| compound | space group | case | theory | remark | r2SCAN saddle-point energy for H$_{2}$O dissociation [eV] |
|---|---|---|---|---|---|
| Cu$_{2}$Sm$_{2}$Tl(2 0 1) surface | P4/mbm | - | r²SCAN | on (201), O next to Sm, H to Cu and Sm, at a higher saddle than the lowest, with the bond at 1.30 Å | -0.559 |
| Mn2Ru4GaGe | R-3m | (11-20) surface | r²SCAN | on (11−20), O next to Mn, H to Mn and Ru, at a higher saddle than the lowest, with the bond at 1.36 Å | 0.066 |